When Ca2PtZn4Ga3 [P-4m2] is calculated with r2SCAN, the density of states at the Fermi level is 0.42 per eV per atom.
We ran r2SCAN+U on FrMnF3 [R-3m] and found that its m_n* parallel to the (001) plane is 0.41 m_e and its electron m* (∥ c) is 0.40 m_e.
When Cu6InGe [P-6m2] is calculated with r2SCAN (remark: metallic, and in good metals electrons carry most of the heat), the ratio of bulk modulus to shear modulus is 2.83, the longitudinal wave speed c_L is 4.66 km/s, the transverse sound velocity is 2.28 km/s, the mean sound velocity v_m is 2.56 km/s, the Debye temperature is 323 K and the κ_min is 0.92 W/(m K).
When Li3InAs2 [Ibam] is calculated with r2SCAN, the m_e* along b is 0.28 m_e, the electron m* (∥ c) is 0.34 m_e and the electron effective mass along [100] is 0.39 m_e.
We ran r2SCAN+U shifted to the HSE06 gap on NaIn2MoF8 [C2/m] and found that its n_b(589 nm) is 1.63, its refractive index at 589 nm for light polarized at 5° to a is 1.63 and its refractive index at 589 nm nearly normal to the ab plane is 1.82.
We ran r2SCAN on Ni5Ga2Al [Cmmm] and found that its elastic stiffness constant C11 is 231 GPa, its elastic stiffness constant C12 is 165 GPa, its elastic stiffness constant C13 is 165 GPa, its elastic stiffness constant C22 is 272 GPa, its elastic stiffness constant C23 is 127 GPa and its elastic stiffness constant C33 is 281 GPa.
When LaNbSn [P4/nmm] is calculated with r2SCAN, the magnetization M is 0.22 μB/atom.
When Ti4AuIn3 [P4/mmm] is calculated with r2SCAN, the bulk modulus B_0 is 109 GPa.